DFT (PBE) run on orthorhombic Ag5Te2S (Fmmm, orthorhombic) finished: magnetic moment = 0.0 μB/atom
r2SCAN meta-GGA run on rhombohedral K2SrSnI6 (potassium strontium tin iodide) (R3, rhombohedral) finished: magnetic moment = 0.0 μB/atom